First-principles data

Crystal, System, Method, Result
first-order saddle point on the gas-phase ligand-exchange pathway from SiH2(CH3)2 + BH3 to SiH3CH3 + BH2CH3, on the S = 0 spin surface, ωB97X-D3(BJ), B-C distance (forming bond) 1.87 Å; B-C Mayer bond order (forming bond) 0.51
ligand redistribution B(CH2CH3)2(CH3)(g) + Zn(C2H5)2(g) → B(CH2CH3)3(g) + Zn(C2H5)(CH3)(g), -, ωB97X-D3(BJ), B-C distance (new bond in the first product) 1.58 Å; B-C Mayer bond order (new bond in the first product) 1.12; Hirshfeld charge on the B in the first product 0.19 e; Zn-C distance (new bond in the second product) 1.94 Å; Zn-C Mayer bond order (new bond in the second product) 1.01; Hirshfeld charge on the Zn in the second product 0.48 e